First-principles data

1. molybdic oxide-II, -1.5% biaxial strain parallel to (001): rev-vdW-DF2 median energy of the optical transitions 5.145 eV, energy relative to the unstrained cell 4.510 meV/atom, mean in-plane stress, positive in tension -3.752 GPa